Simulation summary

3C-SiC [F-43m], Co substituting for Si (CoSi), defects of charge +1 at 1 × 10²⁰ cm⁻³, no scattering by free electrons or holes
functional: PBEsol (partly with r2SCAN force constants) + T-matrix and Boltzmann transport
remark: the same calculation in r2SCAN missed its lab check on dopants that give free carriers; the defect's scattering is probably a little low; from a small supercell, whose images affect the defect strongly
mean phonon-defect scattering rate from the force-constant change alone (2 THz): 0.066 ns⁻¹
mean phonon-defect scattering rate from the force-constant change alone (3 THz): 0.36 ns⁻¹
mean phonon-defect scattering rate from the force-constant change alone (4 THz): 1.2 ns⁻¹
mean phonon-defect scattering rate from the force-constant change alone (6 THz): 6.2 ns⁻¹
mean phonon-defect scattering rate from the force-constant change alone (8 THz): 37 ns⁻¹
mean phonon-defect scattering rate from the force-constant change alone (12 THz): 50 ns⁻¹

cubic diamond (C), Si interstitial defect (Si_i), charge state 0, 2 unpaired spins, defect concentration 1e20 cm⁻³
functional: HSE06 (partly with r2SCAN force constants) + T-matrix and Boltzmann transport
remark: the same calculation in r2SCAN missed its lab check; leaves out scattering by the defect's spin or reorientation; from a small supercell, whose images affect the defect strongly
mean phonon-defect scattering rate from the force-constant change alone (4 THz): 0.67 ns⁻¹
mean phonon-defect scattering rate from the force-constant change alone (6 THz): 4.0 ns⁻¹
mean phonon-defect scattering rate from the force-constant change alone (8 THz): 82 ns⁻¹
mean phonon-defect scattering rate from the force-constant change alone (12 THz): 110 ns⁻¹
mean phonon-defect scattering rate from the force-constant change alone (16 THz): 200 ns⁻¹
mean phonon-defect scattering rate from the force-constant change alone (24 THz): 140 ns⁻¹